Computed values

Within PBEsol (partly with r2SCAN force constants) + T-matrix and Boltzmann transport, a vacancy on Si's site in 4H-SiC (P63mc) (4H polytype, hexagonal (h) Si site, charge +2, no free-carrier scattering, 1e20 defects/cm³, averaged over directions) (remark: the same calculation in r2SCAN missed its lab check on dopants that give free carriers; the defect's scattering is probably a little low; the change in the bonds probably reaches beyond the atoms calculated; from a small supercell, whose images affect the defect strongly; a lower structure may have been missed; this charge state may not be the stable one; sensitive to a small gap between the defect's levels) is found to have a lattice thermal conductivity at 200 K of 190 W/(m K), a lattice thermal conductivity at 400 K of 98.7 W/(m K) and a lattice thermal conductivity at 600 K of 71.9 W/(m K).
Within HSE06 (partly with r2SCAN force constants) + T-matrix and Boltzmann transport, O substituting for P in gallium phosphide (1E20 defects/cc, defect charge -1, free-carrier scattering off) (remark: the same calculation in r2SCAN missed its lab check on dopants that give free carriers; the defect's scattering is probably a little low; from a small supercell, whose images affect the defect strongly) is found to have a lattice thermal conductivity at 200 K of 55.2 W/(m K), a lattice thermal conductivity at 400 K of 31.2 W/(m K) and a lattice thermal conductivity at 600 K of 22.6 W/(m K).
Within PBEsol (partly with r2SCAN force constants) + T-matrix and Boltzmann transport, Fe substituting for In in indium gallium zinc oxide (R3m, #160) (ordered model, q = 0, 5 unpaired e⁻, defect density 1e20 cm⁻³, orientational average) (remark: the same calculation in r2SCAN missed its lab check; leaves out scattering by the defect's spin or reorientation; the real, disordered material conducts heat much less well) is found to have a lattice thermal conductivity at 200 K of 37.5 W/(m K), a lattice thermal conductivity at 400 K of 15.6 W/(m K) and a lattice thermal conductivity at 600 K of 9.75 W/(m K).
Within r2SCAN + T-matrix and Boltzmann transport, a Ti interstitial in cubic diamond (carbon) (N_defect = 1E+20 cm-3, zero defect charge) (remark: this method missed its lab check) is found to have a lattice thermal conductivity at 200 K of 979 W/(m K), a lattice thermal conductivity at 400 K of 376 W/(m K) and a lattice thermal conductivity at 600 K of 309 W/(m K).
Within r2SCAN + T-matrix and Boltzmann transport, a substitutional Ir dopant in silicon (1E20 defects/cc, defect charge +1, free-carrier scattering off) (remark: this method missed its lab check on dopants that give free carriers) is found to have a lattice thermal conductivity at 200 K of 75.7 W/(m K), a lattice thermal conductivity at 400 K of 48.0 W/(m K) and a lattice thermal conductivity at 600 K of 35.7 W/(m K).
Within HSE06 (partly with r2SCAN force constants) + T-matrix and Boltzmann transport, Au on Al's site in wurtzite AlN (P63mc) (charge +1, 3 unpaired electrons, no free-carrier scattering, 1e20 defects/cm³, averaged over directions) (remark: the same calculation in r2SCAN missed its lab check on dopants that give free carriers; the defect's scattering is probably a little low; leaves out scattering by the defect's spin or reorientation; from a small supercell, whose images affect the defect strongly) is found to have a lattice thermal conductivity at 200 K of 138 W/(m K), a lattice thermal conductivity at 400 K of 95.4 W/(m K) and a lattice thermal conductivity at 600 K of 71.5 W/(m K).
Within r2SCAN + T-matrix and Boltzmann transport, Sn substituting for Mg in magnesium oxide (1E20 defects/cc, defect charge +2, free-carrier scattering off) (remark: this method missed its lab check on dopants that give free carriers; the defect's scattering is probably a little low) is found to have a lattice thermal conductivity at 200 K of 54.6 W/(m K), a lattice thermal conductivity at 400 K of 29.9 W/(m K) and a lattice thermal conductivity at 600 K of 20.1 W/(m K).